{"formula": "thermal ALD of Rh on Rh(211) from Rh(C2H4)2Cp, then H2", "case": "doses: 10 Pa for 2 s then 100 Pa for 10 s, with 5 s purges", "xc": "a mean-field microkinetic model on r2SCAN+rVV10//rev-vdW-DF2 (worse than guessing on published processes)", "remark": "this model missed its lab check; every site acts as a step edge in the model; the precursor already loosens a ligand as it lands; the model has no sink for the precursor's carbon, so any that stays limits growth; no sign that the precursor is stable; the slab's lower magnetic state isn't used", "ALD process window, max. temperature (50–400 °C scanned) [°C]": 400}